sapphire (Al₂O₃), N–vacancy defect pair (NO–VAl), charge -1, spin 1/2, about C1 symmetry, nucleus: Al with 5 O at 1.82 to 2.02 Å and 1 N at 2.00 Å, 2.0 Å from the atom with the most spin by HSE06 hybrid DFT (remark: the isotropic part lacks core polarization) -> a_iso(²⁷Al) -21.6 MHz, b(²⁷Al) = (A∥ − A_iso)/2 1.44 MHz
AlN, Cl on the N site (ClN), charge +1, spin 1/2, about Cs symmetry, nucleus: Al with 4 N at 1.86 to 1.90 Å, 4.91 Å from the atom with the most spin, mean of 2 alike by PBEsol on HSE06 geometries (remark: the isotropic part lacks core polarization) -> a_iso(²⁷Al) 42.7 MHz, b(²⁷Al) = (A∥ − A_iso)/2 1.24 MHz